| Crystal | Case | Method | Remark | NQCC C_Q for Ga-71 [MHz] | Quadrupole asymmetry parameter η |
|---|---|---|---|---|---|
| amorphous InGaZnO4 | Ga atom (bonded to 4 O; 3.58 Å from the defect) at an O vacancy (charge 0; the missing O was bonded to 1 Ga and 3 Zn; nearest metals Zn at 1.7 Å, Zn at 1.8 Å, Ga at 1.8 Å, Zn at 2.6 Å and In at 3.4 Å) | r²SCAN | such values missed their lab check; a learned potential made the glass | 17.4 | 0.62 |